DFT results

formula; symmetry; case; functional; result
monoclinic PbSnSSe; P2/m, #10; -0.5% uniaxial strain parallel to [100]; HSE; "energy relative to the unstrained cell 0.228 meV/atom; uniaxial stress, positive in tension -0.562 GPa"
trigonal RaSr2Se3; P-3m1, #164; under biaxial strain of +1% in the (11-20) plane; PET-MAD-S 1.6 (machine-learned potential); "energy relative to the unstrained cell 1.630 meV/atom; mean in-plane stress, positive in tension 0.751 GPa"
orthorhombic KLiCu2Br4; I222, #23; +1% strain along the [010] axis, no transverse cell relaxation; r²SCAN; "energy relative to the unstrained cell 0.157 meV/atom; uniaxial stress, positive in tension 0.178 GPa"
B1 scandium(III) nitride; -; +4.5% strain along the [111] axis, no transverse cell relaxation; PET-MAD-S 1.6 (machine-learned potential); "energy relative to the unstrained cell 29.16 meV/atom; uniaxial stress, positive in tension 18.01 GPa"
rhombohedral InAlO3; R3m, #160; under biaxial strain of -3.6% in the (11-20) plane; LAK; "energy relative to the unstrained cell 30.48 meV/atom; mean in-plane stress, positive in tension -11.79 GPa"
tetragonal Co2PtNi; I4/mmm, #139; under biaxial strain of -1% in the (100) plane; PET-OMat-S (machine-learned potential); "energy relative to the unstrained cell 1.741 meV/atom; mean in-plane stress, positive in tension -2.338 GPa"
trigonal Pb3Sn3S4Se2; P3m1, #156; +2% strain along the [0001] axis, no transverse cell relaxation; PET-OMat-S (machine-learned potential); "energy relative to the unstrained cell 1.840 meV/atom; uniaxial stress, positive in tension 0.781 GPa"
cubic Zn6TiO8; Fm-3m, #225; +1.5% uniaxial strain parallel to [111]; GGA-PBEsol; "energy relative to the unstrained cell 1.275 meV/atom; uniaxial stress, positive in tension 2.645 GPa"
löllingite-type ruthenium diarsenide; -; +2% uniaxial strain parallel to [001]; PET-OMat-S+D3(BJ) (machine-learned potential); "energy relative to the unstrained cell 4.184 meV/atom; uniaxial stress, positive in tension 3.906 GPa"
trigonal InGaSSe; P3m1, #156; under biaxial strain of -1.5% in the (0001) plane; DFT-LDA; "energy relative to the unstrained cell 3.579 meV/atom; mean in-plane stress, positive in tension -1.589 GPa"
rhombohedral ScTl2InCl6; R3, #146; -1.5% uniaxial strain parallel to [1-100]; GGA-PBEsol; "energy relative to the unstrained cell 0.181 meV/atom; uniaxial stress, positive in tension -0.122 GPa"
B1 magnesium monoxide; -; +1% uniaxial strain parallel to [111]; WC; "energy relative to the unstrained cell 0.977 meV/atom; uniaxial stress, positive in tension 3.321 GPa"